First-principles data

HSEsol gives a Ge3SSeTe(010) slab (space group Cm, No. 8) (film thickness 4.0 Å) an ionization potential of 5.34 eV.